First-principles data

Task: estimate the LDA result for KSrHgP [#216].
Answer: hole effective mass (harmonic mean over directions) 0.338 m0

Q: What does MACE-MPA-0 (machine-learned potential) give for orthorhombic barium metagermanate?
A: The atomic volume is 17.8 Å³ per atom.

Q: What does HSEsol+SOC give for MgZrNi2 [#38] (remark: doubtful)?
A: The avg. Fermi velocity vF is 3.700 10⁵ m/s.

Task: estimate the HSE06 result for orthorhombic calcium dichloride [#58].
Answer: calculated minimum direct band gap 6.957 eV
As measured, it has a band gap of 10.5 eV (single crystal, XPS and quantum yield).

Q: What does PBEsol give for SrCd2F6 [#162]?
A: The hole effective mass (harmonic mean over directions) is 3.630 m0, the polycrystalline shear modulus in the Voigt-Reuss-Hill approximation is 18.75 GPa, the VRH Young's modulus is 50.97 GPa, the elastic tensor component C11 is 97.45 GPa and the elastic tensor component C12 is 61.59 GPa.

Task: estimate the r2SCAN+rVV10 result for YSc3Al4Ge4 [#8] (remark: doubtful: it includes the strain energy of another functional's geometry).
Answer: ΔEf -0.67 eV atom⁻¹

Task: estimate the PBEsol result for YAlF6 [#225] (-3% biaxial strain in the (001) plane).
Answer: atomic volume 14.8 Å³ per atom

Task: estimate the PBEsol result for K2CaTiS4 [#10].
Answer: transverse sound velocity vt of the polycrystalline aggregate 3.323 km/s and Debye temperature from elastic constants 386.7 K

Task: estimate the PBEsol result for Hf3Ru2Au [P4/mmm].
Answer: elastic tensor component C33 254.7 GPa, elastic tensor component C44 71.51 GPa, Voigt-Reuss-Hill Poisson ratio ν_VRH 0.334, speed of sound (longitudinal, polycrystalline) 4.367 km/s, transverse sound velocity vt of the polycrystalline aggregate 2.180 km/s and Debye temperature from elastic constants 281.1 K

Q: What does PBEsol give for Cd5STeSe3 [#1]?
A: The atomic volume is 28.5 Å³ per atom.

Q: What does HSE06+D3(BJ) give for ZnAsSe2S [#2]?
A: The softest optical mode frequency at q = 0 (negative if unstable) is 44.98 cm-1.

Task: estimate the vdW-DF3-opt1 result for Pb4MgS3Se2 [I4mm].
Answer: atomic volume 25.6 Å³ per atom

Task: estimate the PBEsol result for ordered HgS0.25Se0.75 [#8].
Answer: ΔEf -0.20 eV atom⁻¹

Task: estimate the PET-OMAD-S (machine-learned potential) result for Ga4NP3 [R3m].
Answer: softest optical mode frequency at q = 0 (negative if unstable) 60.75 cm-1

Q: What does r²SCAN give for ZnGaAlS3O [#1]?
A: The me* is 0.29 m0.

Q: What does GFN1-xTB (tight binding) give for B7NP6 [#146]?
A: The compression modulus is 182 GPa.

Task: estimate the DD-r2SCANH result for ordered Sc0.25Al0.75N [#38] (-1.6% uniaxial strain along [010]).
Answer: calculated minimum direct band gap 5.003 eV

Q: What does PET-OMat-S (machine-learned potential) give for NbRu3 [I4/mmm]?
A: The ΔEf is -0.06 eV atom⁻¹.

Q: What does PBEsol give for zinc germanium diphosphide (ZnGeP2) [#33]?
A: The softest optical mode frequency at q = 0 (negative if unstable) is 71.79 cm-1.

Q: What does GFN1-xTB (tight binding) give for Al6P5As [P-4m2] (+0.8% uniaxial strain along [001])?
A: The strain-induced change in total energy is 0.276 meV atom⁻¹ and the uniaxial stress (tension positive) is 0.516 GPa.

Q: What does r²SCAN give for CrGa2 [#191]?
A: The net magnetic moment μ is 1.11 μ_B/atom.

Task: estimate the PET-OMat-S (machine-learned potential) result for CaLaIrCu [#156].
Answer: atomic volume 24.7 Å³ per atom

Task: estimate the HSE06+D3 result for CClF3 [Cmc21] (at 4 GPa).
Answer: softest optical mode frequency at q = 0 (negative if unstable) 51.61 cm-1

Q: What does PBE0 give for MgHg2ZnTe4 [#160]?
A: The calculated Eg is 1.35 eV.